DFT results

| Crystal | Symmetry | Theory | Result |
|---|---|---|---|
| monoclinic NaLa2RuO6 | No. 14 | HSE06 | theoretical Eg (direct) 2.82 eV |
| monoclinic BaCaFeN2 | No. 12 | HSE06 | theoretical Eg (direct) 1.73 eV; theoretical electronic band gap Eg with SOC included 1.70 eV |
| orthorhombic Ba2SiO4 (barium orthosilicate) | No. 62 | HSE06 | theoretical Eg (direct) 4.55 eV |
| monoclinic CdSbAs | No. 5 | r2SCAN+rVV10 | theoretical Eg (direct) 0.78 eV |